Calculated properties

According to G0W0 from r2SCAN (with r2SCAN's spin-orbit coupling added), Zn2GaAlAs2S2 [Pm] has a calculated smallest direct gap from G0W0 with spin-orbit coupling of 2.51 eV and a calculated offset of the smallest direct gap above the band gap in G0W0 with SOC of 0.03 eV.
According to r2SCAN+rVV10, BaCuGeO [P4/nmm] (remark: the magnetic order is undecided) has a magnetization M of 0.07 μB per atom.
According to r2SCAN+U, calcium chromium titanium oxide (Ca2CrTiO6) [P21/c, monoclinic] has a shear modulus of elasticity of 111 GPa and a Young's modulus of 279 GPa.
According to GGA-PBEsol, scandium tungsten boride (ScW3B4) [Amm2, orthorhombic] has a shear modulus of elasticity of 213 GPa and a Young's modulus of 517 GPa.
According to r2SCAN+rVV10, Sr9C28O6 [P312, trigonal] has a calculated density of 3.94 g/cm³, an energy relative to competing phases of 66 meV per atom, a cohesive energy of 6.65 eV per atom and a N(E_F) of 0.24 per eV per atom.
According to r²SCAN, vanadium silver carbide (V2Ag6C) [R-3m, rhombohedral] has a cell volume per atom of 15.2 A^3/atom.
According to r²SCAN, the (100) surface of rhodium indium aluminum telluride (Rh3In5AlTe) [Fmm2, orthorhombic] (remark: on (100), C nearest to Rh, O to Al) has a r2SCAN E_act for surface dissociation of CO2 (gas-phase initial state) of 0.03 eV.
At the r²SCAN level, SnGeTeS [R3m, rhombohedral] shows a cell volume per atom of 27.1 A^3/atom.
At the r2SCAN+rVV10 level, In2CdAs2Te (01-13) [P3m1, trigonal] shows a γ_surf of 0.62 J/m2.
At the G0W0 with spin-orbit coupling level, cesium potassium gallium antimonide (Cs2KGaSb2) [Ibam, orthorhombic] shows a calculated E_g of 1.62 eV.
According to r²SCAN, the (210) surface of magnesium iridium germanide (MgIr3Ge2) [Pnma, orthorhombic] has an E_vac − E_F of 4.78 eV.
At the HSE level, NaTaSeS [P63mc] shows a calculated E_g of 0.98 eV.
According to r2SCAN+rVV10, Ge2WO6 [Cmmm] has a calculated density of 7.87 g/cm³ and a cohesive energy of 5.66 eV per atom.
According to r²SCAN, potassium lithium phosphide (KLi2P) [Pmmn, orthorhombic] has a calculated density of 1.61 g/cm³, an energy relative to competing phases of -14 meV per atom and a cohesive energy of 2.51 eV per atom.
At the r²SCAN level, scheelite-type WEuO4 shows a magnetization M of 1.17 μB per atom.
According to r²SCAN, the (170) surface of samarium manganese silicide (SmMnSi2) [Cmcm, orthorhombic] has a γ_surf of 1.35 J/m2.
At the r²SCAN level, lithium magnesium zirconium nitride (Li2MgZr2N4) [R-3m, rhombohedral] shows a cell volume per atom of 10.7 A^3/atom.
At the HSE level, Cd2ZnSe3 [Cc] shows a cell volume per atom of 26.9 A^3/atom.
At the GGA-PBEsol level, Al23O7 [P3m1] shows a shear modulus of elasticity of 54 GPa and a Young's modulus of 139 GPa.
According to r²SCAN, copper zinc indium sulfide (CuZn2InS4) [I-4, tetragonal] has a cell volume per atom of 20.4 A^3/atom.
According to r²SCAN, the neutral oxygen vacancy in lead protactinium oxide (PbPa2O6) [Immm, orthorhombic] (remark: unsure) has a vacancy-induced change in total magnetic moment of 0.00 Bohr magnetons.
According to HSE, Zn3CdAs2Cl2 [Pmc21, orthorhombic] has a calculated smallest direct band-gap energy E_g,dir of 2.29 eV and a calculated band gap in the presence of spin-orbit coupling of 2.29 eV.
At the optB88-vdW level, PdTeO3 [P21/m] shows a calculated density of 6.07 g/cm³ and an energy relative to competing phases of 66 meV per atom.
At the r²SCAN level, the (101) surface of Ta-W compound TaW7 [P4/mmm, tetragonal] shows a γ_surf of 3.86 J/m2.